{"compound": "Ag2UO4", "space_group": "Cmmm", "method": "DFT-PBEsol", "remark": "doubtful", "hole conductivity effective mass (directional harmonic mean) [m_e]": 1.335}
{"compound": "HgGaSbS", "space_group": "R3m", "method": "DFT-r2SCAN", "elastic modulus C44 [GPa]": 22.68, "VRH Poisson's ratio": 0.289, "v_L (polycrystal) [km s⁻¹]": 3.690, "speed of sound (shear waves, polycrystal) [km s⁻¹]": 2.011, "Debye temperature derived from elastic moduli [K]": 221.0}
{"compound": "Sr2TaNO3", "space_group": "Immm", "system": "2 GPa", "method": "DFT-HSE06", "longest Sr–X distance (X = first-shell neighbor) [Å]": 2.843, "change in cell volume [%]": -1.301}
{"compound": "W2Mo2Se3Te5", "space_group": "P3m1", "system": "-1.5% biaxial strain in the (0001) plane", "method": "rSCAN", "electron band mass [m_e]": 0.52}
{"compound": "Cd3Hg3Se2Te4", "space_group": "Cm", "method": "MACE-MPA-0 (machine-learned potential)", "enthalpy of formation [eV/atom]": -0.4}
{"compound": "Ag7Cu", "space_group": "P4/mmm", "method": "GFN1-xTB (tight binding)", "wavenumber of the lowest-lying optical phonon at the Brillouin zone centre (negative if imaginary) [1/cm]": 37.89}
{"compound": "NbRuGe", "space_group": "P-6m2", "method": "WC", "wavenumber of the lowest-lying optical phonon at the Brillouin zone centre (negative if imaginary) [1/cm]": 117.8}
{"compound": "Y2SeO6", "space_group": "I-42m", "system": "constrained to the Y2SO6 lattice", "method": "DFT (LDA)", "remark": "doubtful", "hole conductivity effective mass (directional harmonic mean) [m_e]": 1.848}
{"compound": "Li7Cu", "space_group": "Cmmm", "system": "+3% shear strain between [010] and [100]", "method": "HISS", "average DOS within approximately ±0.2 eV of the Fermi level [states/eV per atom]": 0.366, "elastic strain energy [meV/atom]": 0.671, "shear stress σ_s [GPa]": 0.337}
{"compound": "mawsonite (Cu6Fe2SnS8)", "method": "DFT-HSE06", "remark": "not the ground state", "calculated E_g [eV]": 0.0}
{"compound": "ordered Sn0.5625Si0.4375", "space_group": "P3m1", "method": "DFT-PBEsol", "atomic volume [Å³/atom]": 28}
{"compound": "HfZr2Ag3", "space_group": "I4/mmm", "method": "PET-OMAD-S (machine-learned potential)", "atomic volume [Å³/atom]": 19}
{"compound": "VPt2Se6", "space_group": "P-3m1", "method": "r²SCAN+D3(BJ)", "atomic volume [Å³/atom]": 21}
{"compound": "ordered Zr0.125Ti0.875S", "space_group": "P-6m2", "method": "PET-MAD-S 1.6 (machine-learned potential)", "elastic modulus C44 [GPa]": 99.35, "VRH Poisson's ratio": 0.233, "v_L (polycrystal) [km s⁻¹]": 6.991, "speed of sound (shear waves, polycrystal) [km s⁻¹]": 4.124, "Debye temperature derived from elastic moduli [K]": 547.5}
{"compound": "ordered Al0.5In0.5S", "space_group": "R3m", "method": "DFT-r2SCAN", "calculated direct gap E_g,dir [eV]": 1.815}
{"compound": "Co2Ag2Cu", "space_group": "R3m", "method": "DFT-r2SCAN", "atomic volume [Å³/atom]": 14}